Calculated properties

La4CuSb4 (space group P-43m, no. 215), compare: mixture / PBEsol against the same mixture relaxed again / formation energy with respect to competing phases (PBEsol): 14 meV per atom
BiZn2Ta3O12 (space group P-42_1m, no. 113), compare: mixture / PBEsol against the same mixture relaxed again / formation energy with respect to competing phases (PBEsol): 49 meV per atom
Ta6W5Sn2 (space group P4/mmm), compare: mixture / PBEsol against the same mixture relaxed again / formation energy with respect to competing phases (PBEsol): 29 meV per atom
Nb4WO13 (space group P1, no. 1), compare: mixture / PBEsol against the same mixture relaxed again / formation energy with respect to competing phases (PBEsol): 26 meV per atom
Li9Co8Al19 (space group P-31m, no. 162), compare: mixture / PBEsol against the same mixture relaxed again / formation energy with respect to competing phases (PBEsol): 27 meV per atom
RbKBa5Nb8O26 (space group P4/mmm, no. 123), compare: mixture / PBEsol against the same mixture relaxed again / formation energy with respect to competing phases (PBEsol): 31 meV per atom
RbBa4O4 (space group I4/m), compare: mixture / PBEsol against the same mixture relaxed again / formation energy with respect to competing phases (PBEsol): 110 meV per atom
BaIrSi3 (space group I4mm, no. 107), compare: mixture / PBEsol against the same mixture relaxed again / formation energy with respect to competing phases (PBEsol): -24 meV per atom